Simulation summary

orthorhombic CsGdZnSe3 (cesium gadolinium zinc selenide) (No. 63) by r²SCAN+rVV10 => band centre from the valence band top (filled shells, Zn 3d) -6.36 eV, electrons per atom (filled shells, Se 4p) 4.9, band centre from the valence band top (filled shells, Se 4p) -1.68 eV
Rb3PuBr7 (Cm) by r²SCAN+U => band centre from the valence band top (filled shells, Br 4p) -1.40 eV
CaLaAgS3 (Cmcm) by r2SCAN meta-GGA => band centre from the valence band top (filled shells, S 3p) -2.05 eV
monoclinic ZrK2Br2Cl4 (No. 12) by r²SCAN+rVV10 => band centre from the valence band top (filled shells, Cl 3p) -1.58 eV